Simulation summary

| compound | space group | system | measured | theory | result |
|---|---|---|---|---|---|
| Pb4MnS2Te3 | C2/m | - | - | GGA-PBE | net moment 0.50 μB/atom |
| InGaAlP3 | P3m1 | - | - | GGA-PBE | calculated smallest direct gap 1.021 eV |
| Ge3C5 | P-43m | - | - | SevenNet-0 (machine-learned potential) | shear modulus (Hill average) 123.9 GPa; Young's modulus (Hill average) 321.1 GPa; elastic constant C11 358.7 GPa; elastic constant C12 213.6 GPa; elastic constant C44 177.3 GPa; Poisson's ratio (Hill average) 0.296 |
| Ti5Ge3 | P63/mcm | under uniaxial strain of -1% in the [1-100] direction | unstrained Ti5Ge3 (P63/mcm): band gap 0 eV (metallic, no gap) | r²SCAN | calculated band gap 0.00 eV |